Nb₄CrSi₃ (I4/mcm, no. 140) | DFT-PBEsol | ΔE_f: -0.65 eV per atom
Mg₂CdZn₂Te₅ (I-4m2, no. 119) | r2SCAN+rVV10 | ΔE_f: -0.71 eV per atom
Hf₆Rh₇Al₁₆ (Fm-3m, no. 225) | DFT (r2SCAN) | ΔE_f: -0.86 eV per atom
ZnHfO₃ (R-3c, no. 167) | DFT (r2SCAN) | ΔE_f: -2.86 eV per atom
cubic antiperovskite Ca₃PN | r2SCAN+rVV10 | ΔE_f: -1.25 eV per atom
Cd3O2S (Cc) | hybrid DFT (HSE06) | ΔE_f: -0.90 eV per atom
ReAlGe (I4mm, no. 107) | DFT (r2SCAN) | ΔE_f: -0.26 eV per atom
Al₂VO₅ (Cmcm, no. 63) | r2SCAN+U+rVV10 | ΔE_f: -3.00 eV per atom
Fe₂Pt₃ (Fdd2, no. 43) | DFT (r2SCAN) | ΔE_f: -0.24 eV per atom
LiNi2O4 (Imma) | r2SCAN+U | ΔE_f: -1.23 eV per atom
V₂Cu₃Sb₄ (P6₃/mmc, no. 194) | DFT (r2SCAN) | ΔE_f: -0.09 eV per atom
TiGeO₄ (I4₁md, no. 109) | DFT (r2SCAN) | ΔE_f: -2.49 eV per atom
Ru₃Al₂Si (Cmmm, no. 65) | DFT (r2SCAN) | ΔE_f: -0.76 eV per atom
breithauptite (NiSb) (P63/mmc) | OFR2 | ΔE_f: -0.28 eV per atom; vs observed: formation enthalpy = -20 kcal/mol (298 K)
Hg₂GeSiAs₄ (I-4, no. 82) | r2SCAN+rVV10 | ΔE_f: -0.01 eV per atom
NaC2H3N4·2H2O (P-1) | r2SCAN+rVV10 | ΔE_f: -0.55 eV per atom
LiSiBO₄ (I-4, no. 82) | DFT (r2SCAN) | ΔE_f: -2.77 eV per atom
ThAgPO (P4/nmm, no. 129) | DFT (r2SCAN) | ΔE_f: -2.07 eV per atom
NaFeAlH₆ (P312, no. 149) | DFT (r2SCAN) | ΔE_f: -0.20 eV per atom
Y2SiS (R-3m) | r2SCAN+rVV10 | ΔE_f: -1.60 eV per atom
CaRh6Si3As (P-6m2) | DFT (r2SCAN) | ΔE_f: -0.86 eV per atom
MnFe₈ (I4/mmm, no. 139) | DFT (r2SCAN) | ΔE_f: 0.05 eV per atom
YDS (P2₁/m, no. 11) | hybrid DFT (HSE06) | ΔE_f: -3.37 eV per atom
CuInSe2 (Pna21), no spin | DFT (r2SCAN) | ΔE_f: -0.55 eV per atom; vs observed: CuInSe2 (I-42d): formation enthalpy = -200 kJ/mol